First-principles data

HSE predicts that LiGaGe-type LiZnSb has a calculated least direct gap of 0.94 eV, a density of 5.26 g/cm³ and an energy above competing phases of -47 meV/atom. When LiZnSb (P63mc) is measured, the density is 5.222 g/cm³ (GaGeLi type).
r²SCAN predicts that Ba2AlSi3 (P3m1) has a density of 4.01 g/cm³, an energy above competing phases of 25 meV/atom, a cohesive energy of 4.05 eV/atom and a states at Fermi level of 0.34 per eV per atom.
r²SCAN predicts that KBO2 (Pnma) has a formation energy of -2.42 eV/atom. As measured, KBO2 (R-3c) has a formation enthalpy of -981.6 kJ/mol, or -2.543 eV/atom (298.15 K).
r²SCAN predicts that Lu4YNiCu2 (P4/mmm) has a calculated band gap of 0.00 eV.
r2SCAN+rVV10 gives Na2SnBi (P4/mmm) a width of the clear window above the lowest plasmon of 0.00 eV, a width of the hyperbolic range of photon energy of 1.35 eV, a chroma C* of 3, a lightness L* of 85, a redness a* of 0.00 and a yellowness b* of -3.
r2SCAN+rVV10, from the Fermi surface predicts that YCCl (C2/m) has a mean plasma frequency of 3.96 eV.
r²SCAN predicts that CaZnGe (P63/mmc) has a plasmonic quality −ε1/ε2 at 633 nm of 0.00, a reflectance at 633 nm of 58 % and a transmittance of daylight through a film 10 nm thick of 15 %.
r²SCAN predicts that La2ThBe3Si3 (P63/mcm) has a density of 5.73 g/cm³, an energy above competing phases of 8 meV/atom, a cohesive energy of 4.98 eV/atom and a states at Fermi level of 0.51 per eV per atom.
r²SCAN gives La2W3O12 (C2/c) a density of 6.56 g/cm³, an energy above competing phases of -4 meV/atom and a cohesive energy of 6.74 eV/atom. In experiments on it, the density is 6570 kg/m³.
r2SCAN, of the electrons alone, at long wavelengths gives K4Li3Be3(BF4)F12 (Cc) a birefringence of 0.002 and a refractive index of 1.309.
r²SCAN gives Ba(N3)Cl (P21/m) a mean lattice thermal conductivity with one isotope of each element at 300 K by the Boltzmann equation in r2SCAN of 1.82 W/(m K) and a share of the heat-carrying phonons' scattering that is by four-phonon collisions at 300 K by the Boltzmann equation in r2SCAN of 12 %.
r2SCAN+rVV10, from the Fermi surface predicts that Rb3Tl5 (C2/c) has a mean plasma frequency of 1.80 eV.